Computed values

We ran HSE06 hybrid DFT on rhombohedral Ba3CeZrS6 in R-3c and found that its calculated band gap is 0.8 eV.

We ran r²SCAN+rVV10 on monoclinic Rb2USnS4 in P2/m and found that its calculated band gap is 0.7 eV.

We ran HSE06 hybrid DFT on monoclinic CrMo2Te6 in C2/m and found that its calculated band gap is 0.0 eV.

We ran HSE06 hybrid DFT on K2SeCl2F4 in I4/mmm and found that its calculated band gap is 3.6 eV.